Calculated properties

monoclinic ZrO2, F–H defect pair (F_{i}–H_{i}), charge -1, spin 1/2, about C1 symmetry, nucleus: Zr with 7 O at 2.05 to 2.28 Å, 5.74 Å from the atom with the most spin by DD-PBE0 on HSE06 geometries (remark: hardly checked against measurements for such a metal; this charge is never the stable one; the orbital term is left out, and may be large; the isotropic part lacks core polarization) → ⁹¹Zr anisotropic hyperfine coupling constant b (A∥ = a + 2b) 0.33 MHz